Calculated properties

Fe4 Mn1 Ni1 Pd2 in P4/mmm, #123; DFT (PBEsol); theoretical density: 9.189 g/cm3; ⟨d$_{NN}$⟩: 2.532 Å; unit cell dimension a: 5.120 Å; lattice parameter c: 3.791 Å; average distance from the Mn site to its 12 nearest neighbors: 2.619 Å
Fe1 Mn2 Pd9 in P$\bar{3}$m1, #164, same cell size and shape as Mn$_{2}$FeNi$_{9}$; DFT (r2SCAN); electronic DOS in a window of about ±0.4 eV centered on the Fermi energy: 0.580 states/eV per atom; DOS spin polarization near E$_{F}$: 2.57 %; maximum atom-resolved spin moment: 3.755 μB
Ir1 Ni1 Sr1 in Imma, #74, uniaxial strain ∥ [100]: -1.6%; PBEsol+DMFT; highest long-lived on-site d-electron moment in the paramagnetic (PM) phase: 0.166 μB; largest unscreened (instantaneous) d-shell local moment: 0.974 μB; m*/m$_{band}$: 1.450
Co1 Cr2 Rh4 V1 in I4/mmm, #139, pressurized to 6 GPa; DFT (r2SCAN) (remark: doubtful); magnetic moment per atom: 0.2 μB/atom
Au1 Cu4 U1 in F$\bar{4}$3m, #216, uniaxial ε_[001] = +2.4%, ε$_{⊥}$ = 0; DFT (PBEsol) (remark: not the ground state); ⟨d$_{NN}$⟩: 2.605 Å; minimum distance from U to its nearest neighbors: 2.918 Å; longest center-to-vertex distance in the U coordination polyhedron: 3.060 Å
Pt3 Se4 in R$\bar{3}$m, #166, pressurized to 1 GPa; DFT (r2SCAN); volume per atom: 20 Å3/atom
Ba1 O8 V2 Zr1 in P$\bar{3}$m1, #164; DFT (PBEsol) (remark: doubtful: two programs disagree under PBEsol); extinction coefficient k at 589 nm: 0.000; extinction coefficient k at 193 nm: 0.848
ordered Mg$_{0.2}$Cd$_{0.4}$Zn$_{0.4}$O in Cc, #9; DFT (PBEsol); volume per atom: 13 Å3/atom